compound; case; theory; remark; stable charge state q at EF = EV (amorphous In2O3) [e]; equilibrium charge state at EF = EC in a-In2O3 [e]
copper on the indium site with added hydrogen near the interface of a-HfO2 on a-In2O3; depth in a-In2O3 = 3.2 Å, relative to interface 1; hybrid DFT (HSE06); "one site in one model; shallow levels aren't counted; includes a wider rearrangement of the stack; a more oxidized form may be more stable; its depth differs with its charge"; 4; 0.00